Simulation summary

Within r²SCAN, the (110) surface of ScNbCo2 (P4/mmm) (8.6 Å film) (remark: doubtful) is found to have an electron work function of 4.0 eV.

Within SCAN+rVV10, the (100) surface of NbVB (I4/mmm) (9.9 Å film) is found to have an electron work function of 4.1 eV.

Within r²SCAN, TiRhAs(10-10) surface (#189) (16.7 Å film) is found to have an electron work function of 3.9 eV.

Within HSE06, SnAu(110) surface (#221) (9.9 Å film) (remark: doubtful) is found to have an electron work function of 4.3 eV.

The (110) surface of NiSbAs (Pmn21) (8.9 Å film) was studied in SCAN+rVV10, where its electron work function equals 4.8 eV.

CaAuZn₂(010) surface (#63) (9.9 Å film) was studied in BEEF-vdW, where its electron work function equals 3.0 eV.

Within HSE06, Np₂Pt₂In(100) surface (#127) (7.6 Å film) (remark: not the ground state) is found to have an electron work function of 3.1 eV.

Ta₂MoFe(110) surface (#225) (8.8 Å film) was studied in r²SCAN, where its electron work function equals 4.6 eV.